Simulation summary

## RuCpEt(CO)2 adsorbed on α-cristobalite SiO2(101) with 2.4 OSiMe3 and 2.4 OH per nm², molecular adsorbate, areal density 0.61 nm⁻²
HSE06-D3//r2SCAN+rVV10 results
remark: not checked against measurements; one of several forms of this termination
adsorption energy, negative when adsorption is favourable: -0.57 eV